Ru3NbTaTi (1 1 0) in P4mm, #99, 4.3 Å thin film by PET-MAD-S 1.6 (machine-learned potential) → surface energy per unit area 2.29 J/m²
LaPt2B2C in I4/mmm, (100) surface, 5.8 Å film by HSE06 (remark: doubtful: it includes the strain energy of another functional's geometry) → surface energy per unit area 1.89 J/m²
ordered CdSe0.5Te0.5 (1 0 0) in P4/nmm, #129, 6.2 Å thin film by GGA-PBEsol → surface energy per unit area 0.56 J/m²
LuNaSe2 (11-20) in R-3m, #166, 8.0 Å thin film by r2SCAN+SOC → surface energy per unit area 0.76 J/m²